First-principles data

An O atom (bonded to 2 In and 2 Zn at 1.94 to 2.18 Å) in a-InGaZnO4 (cooling rate 270 K/ps) (defect-free, melt-quenched sample 6) was studied in DFT (r2SCAN) (remark: such values missed their lab check; a learned potential made the glass), where its C_Q (e²qQ/h) of ¹⁷O equals 2.50 MHz and its EFG asymmetry parameter η equals 0.61.